[HSE06 on r2SCAN geometries] non-crystalline InGaZnO₄ formed by cooling at 270 kelvin per picosecond, In atom (bonded to 4 O; to 5 O without the defect; 2.53 Å from the defect) at an O vacancy (charge +2; the missing O was bonded to 2 In and 2 Zn; nearest metals Zn at 1.6 Å, Zn at 1.9 Å, In at 2.5 Å, In at 2.6 Å and Ga at 3.0 Å) (remark: such values missed their lab check, which had only other elements; a learned potential made the glass; includes a lasting rearrangement of the glass): QCC C_Q for In-115 = 249 MHz